Calculated properties

[GGA-PBE] Hf2CoPt3Si4 [C222]: magnetic moment = 0.09 μB/atom